Simulation summary

tetragonal ordered La₂Hf₀.₅Zr₀.₅RuAs₂O₂ (I4̄2m)
functional: MACE-MPA-0 (machine-learned potential)
incompressibility: 100 GPa

TaW2SnS8, P substituting for S (next to 3 W) in a sheet, 1 in 32
functional: r²SCAN+SOC
work function φ: 5.95 eV

monoclinic CSe₅Y₆ (C2/m)
functional: r²SCAN-L
D(E) averaged from about 0.4 eV below to about 0.4 eV above EF: 0.418 states/eV per atom

ErSCl (Pmmn), sheet, 2 layers
functional: r²SCAN+D3(BJ)
net magnetization: 1.00 μB per atom

hexagonal BaGaZn (P6₃/mmc), (112̄0) slab, d_slab = 8.7 Å
functional: PET-OMat-S (machine-learned potential)
surface formation energy: 0.56 J m⁻²

LaYCu2O4 (P-3m1), (11-20) surface, 3.7 Å film
functional: PBEsol
electron affinity (EA): 2.00 eV

V8Ir (I4/mmm)
functional: SevenNet-l3i5 (machine-learned potential)
E_form: -0.14 eV/atom

In₅Nb₂, thin film exposing the (100) face, thickness ≈ 10 Å, Zn substituted for the outermost In
functional: HSE06
D(E) averaged from about 0.2 eV below to about 0.2 eV above EF: 0.679 states/eV per atom

tetragonal AuCl₆Cs₂Cu (I4/mmm), (100) slab, d_slab = 14.2 Å
functional: r²SCAN
E_vac − E_VBM: 6.01 eV

SrAg3Al2 (P6/mmm), La substituting for Sr, 16.7% La
functional: HSE06
D(E) averaged from about 0.4 eV below to about 0.4 eV above EF: 0.407 states/eV per atom

Ti3Ni (Cmcm), (001) surface, 8.2 Å film
functional: PBEsol
surface formation energy: 2.12 J m⁻²

trigonal Al₂La₃Mg (P3̄m1), (112̄0) slab, d_slab = 8.0 Å
functional: r²SCAN+D4
surface formation energy: 1.00 J m⁻²